{"compound": "K6NaCu7Te7", "space_group": "P63/m", "method": "r²SCAN+rVV10", "atomic volume [Å³/atom]": 27.4}
{"compound": "LiBiO2(OH)2", "space_group": "C2/m", "method": "r²SCAN+rVV10", "atomic volume [Å³/atom]": 10.3}
{"compound": "Sc3Hf3Hg2PbB8N", "space_group": "P3m1", "method": "r²SCAN", "atomic volume [Å³/atom]": 13.1}
{"compound": "K7AgV8Te8O48", "space_group": "P-3", "method": "r²SCAN", "atomic volume [Å³/atom]": 14.6}
{"compound": "Na3CuNb4O12", "space_group": "R-3", "method": "r²SCAN", "atomic volume [Å³/atom]": 12.4}
{"compound": "Li2MgSn2Se4", "space_group": "R3m", "method": "r²SCAN+rVV10", "atomic volume [Å³/atom]": 22.5}
{"compound": "Mn2FeNiAl4", "space_group": "C2/m", "method": "r²SCAN", "atomic volume [Å³/atom]": 13.0}
{"compound": "LiCo34BO36", "space_group": "Pm", "method": "r²SCAN+U", "atomic volume [Å³/atom]": 11.7}